the Ca + Co system (two neutral atoms in free space) (lowest electronic state found, relative to the separate atoms) was studied in scalar-relativistic r2SCAN (remark: not checked against measurements; r2SCAN's free Co atom has a configuration that isn't the lowest in CCSD(T)), where its interaction energy (1.4 Å apart) equals 5.435 eV, its interaction energy (1.5 Å apart) equals 2.542 eV, its interaction energy (1.6 Å apart) equals 1.072 eV, its interaction energy (1.8 Å apart) equals -0.424 eV and its interaction energy (2 Å apart) equals -1.006 eV.
A C atom (bonded to H, 2 C and Mg; one of 6 alike) of intact adsorbed MgCp2 on amorphous Si3N4 with 4.3 NH2 and 4.3 NH per nm² (coverage 0.86 per nm²) was studied in HSE06 ΔSCF on r2SCAN+rVV10 geometries (remark: its lab check passed, but had no case like this; one small patch, and a learned potential made the glass; the surface is metastable, as it has a lower form; partly dissociated, with a bond stretched by over 18%), where its core-level C 1s binding energy (from the vacuum level of the adsorbate-free surface, calibrated to one measured line) equals 287.64 eV.
Within binary-encounter-Bethe (BEB) theory on Hartree-Fock orbitals with an ωB97M-V threshold, gaseous In(iPr)3 (name: triisopropylindium) (remark: not checked against measurements) is found to have a peak total electron-impact ionization cross section of 29.3 Å² and an electron energy at the peak of the ionization cross section of 74 eV.
Within r2SCAN, an O atom (bonded to 3 In and 1 Ga at 1.90 to 2.29 Å) in amorphous multicomponent oxide with In, Ga and Zn cations in a mole ratio of 4:2:3 (defect-free, quenched sample 6) (remark: such values missed their lab check; a learned potential made the glass) is found to have a quadrupole coupling C_Q of ¹⁷O of 3.74 MHz and a field-gradient asymmetry η of 0.20.
Within LAK on r2SCAN geometries, an In atom (bonded to 5 O; 3.97 Å from the defect) at interstitial H (charge -1; as a hydroxyl; nearest metals Ga at 2.5 Å, In at 2.6 Å, In at 2.9 Å, Ga at 2.9 Å and In at 3.0 Å) in low-density amorphous InGaZnO₄ (5.24 g/cm³) (remark: such values missed their lab check, which had only other elements; a learned potential made the glass; metals trap two of the electrons, and in HSE06 such forms are almost never as stable as charge +1; includes a lasting rearrangement of the glass) is found to have a quadrupole coupling C_Q of ¹¹⁵In of 157 MHz.
Within transition-state theory on optB88-vdW//r2SCAN+rVV10, the reaction SiH3(NiPr2) → SiH2(NiPr2)* + H* (SiH3(NiPr2) = (diisopropylamino)silane) at a full inhibitor layer of aniline (bound by aniline → C6H6N* + ½ H2; 1.9 per nm²) on clean Ru(0001) (1.57 nm² cell, gas at 10 Pa) (remark: not checked against measurements; assumes that the H is carried off; with estimated vibrations) is found to have a log10 of the net rate per site in s⁻¹, ignoring competing reactions (150 °C) of 4.3, a log10 of the net rate per site in s⁻¹, ignoring competing reactions (250 °C) of 4.3 and a log10 of the net rate per site in s⁻¹, ignoring competing reactions (350 °C) of 4.3.
gaseous WO(NH2)2⁻ (doublet, anion of: diamidooxotungsten) was studied in ωB97X-D3(BJ), where its Hirshfeld charge on the W atom equals 0.07 e, its Hirshfeld charge on the O atom equals -0.48 e, its Hirshfeld charge on each amido ligand equals -0.30 e, its Hirshfeld spin population on the W atom equals 0.93, its Hirshfeld spin population on the O atom equals -0.02 and its Hirshfeld spin population on each amido ligand equals 0.04.
Within scalar-relativistic r2SCAN, the Si + Ni system (two neutral atoms in free space) (lowest electronic state found, spin-unrestricted) is found to have a net number of unpaired spins (0.2 Å apart) of 0.00, a net number of unpaired spins (0.25 Å apart) of 2, a net number of unpaired spins (0.3 Å apart) of 2, a net number of unpaired spins (0.35 Å apart) of 2, a net number of unpaired spins (0.4 Å apart) of 2 and a net number of unpaired spins (0.45 Å apart) of 2.
Within LAK + Landauer transport, bcc Mo asymmetric Σ27 35.4° (1 -4 1)/(-11 -4 5) grain boundary with interstitial O (site ranked 64 of 87 from the most stable by a learned potential, 0.79 solute atoms per nm²) (remark: the same calculation in r2SCAN missed its lab check on pure metals' clean boundaries; the solute changed the boundary's structure) is found to have a specific resistance added to the clean boundary's of 0.154 fΩ m², a specific resistance of 1.15 fΩ m², a mean electron reflection probability (incident from the (1 -4 1) grain) of 57.9 %, a mean electron reflection probability (incident from the (-11 -4 5) grain) of 57.1 % and a Landauer conductance per area of 0.4998 ×10¹⁵ S/m².
the first transition state in the aqueous cleavage of the Ge-Si bond of GeH2(SiH3)-SiH3 (a cluster model of SiGe) by F⁻ with NH4⁺ (3 further explicit waters, etchant at 1 mol/L, its parts already together, direct path with no adduct; at this point: Ge-F forms, Ge-O forms and Ge-Si breaks) was studied in B3LYP-D4/C-PCM, where its Ge-Si distance (bond to the leaving group) equals 3.992 Å and its magnitude of the imaginary frequency equals 71 cm-1.
Within r2SCAN + T-matrix and Boltzmann transport, interstitial H in MgO [Fm-3m] (charge -1, no free-carrier scattering, 1e20 defects/cm³) (remark: this method missed its lab check on dopants that give free carriers; the defect's scattering is probably a little low) is found to have a reduction of the lattice thermal conductivity at 300 K of 25 % and an added thermal resistivity at 300 K of 6.1 m K/kW.
Within rev-vdW-DF2, the band of the symmetric Si-Cl stretch of Cl bonded to Si (mixed with the motion of the slab's own bonds; skeletal bend at Si bonded to three Cl and O; one mode per cell) at the reacting site after the step O-H* + SiCl4 → O-SiCl3* + HCl on amorphous SiO₂ with 4.1 OH/nm² (1.5 nm² cell) (remark: such values missed their lab check in r2SCAN+rVV10; one small patch, and a learned potential made the glass; the product may have lower forms; less sure, as it couples to atoms that were held) is found to have a harmonic wavenumber of 434 cm-1.